Task: estimate the rev-vdW-DF2 result for the band of the antisymmetric deformation of CH3 bonded to Si (6 modes per cell) at the reacting site before the step O-SiMe3* + SiH2(NEt2)2 → O-SiH2(NEt2)* + SiMe3(NEt2) (earlier: SiMe3(NMe2) binds at O-H and loses NMe2 as HNMe2) on (101) surface of α-cristobalite SiO2 with 4.9 Q³ silanols/nm² (A_cell = 1.6 nm²) (remark: such values missed their lab check in r2SCAN+rVV10).
Answer: ω_harm (intensity-weighted mean) 1414 cm^-1